{"formula": "Rb3MgTiBr9", "sg": "P3m1", "xc": "r2SCAN with independent particles and HSE06's gap, where absorption reaches 1 per μm", "remark": "by direct transitions alone, 0.09 eV above the indirect gap", "photon energy at which the absorption coefficient reaches 1 μm⁻¹ [eV]": 2.25}
{"formula": "Be3P2", "sg": "#122", "experiment": "Be3P2 (α, Ia-3): density 2.25 g/cm³", "xc": "DFT-r2SCAN", "mass per unit volume [g/cm³]": 2.24, "ΔE vs. competing phases [meV per atom]": -93, "atomization energy per atom [eV atom⁻¹]": 3.97}
{"formula": "LiAl3", "sg": "#166", "case": "(10-14) face", "xc": "DFT-PBEsol", "work function Φ [eV]": 3.92}
{"formula": "Sr2MgZn(CN2)4", "sg": "#50", "xc": "r2SCANh", "calculated electronic band gap [eV]": 4.93}
{"formula": "RbSrTiNbO6", "sg": "Cm", "xc": "DFT-r2SCAN", "mass per unit volume [g/cm³]": 5.27, "ΔE vs. competing phases [meV per atom]": 28, "atomization energy per atom [eV atom⁻¹]": 6.12}
{"formula": "Sm2Gd2Cu2TiO10", "sg": "P21", "xc": "r2SCAN+U", "mass per unit volume [g/cm³]": 7.51}
{"formula": "Hf3TiNi4Ge4", "sg": "Pm", "case": "(112) surface, no spin", "xc": "DFT-r2SCAN", "surface formation energy [J m⁻²]": 2.04}
{"formula": "NaMg7V2O9F", "sg": "P4/mmm", "xc": "DFT-r2SCAN", "magnetization M [Bohr magnetons per atom]": 0.00}